Calculated properties

Compound	Space group	Functional	G [GPa]	Young's modulus (Y) [GPa]	Poisson's ratio (μ)	Volumetric mass density [g cm⁻³]	Bulk modulus [GPa]	Universal anisotropy index A^U
La4AuAl12	Im-3m	DFT (r2SCAN)	54.1	130	0.20	4.97	73.5	0.03
Zr$_{2}$RhZn$_{3}$	R$\bar{3}$m, no. 166	DFT (r2SCAN)	59.9	157	0.31	8.14	135	0.38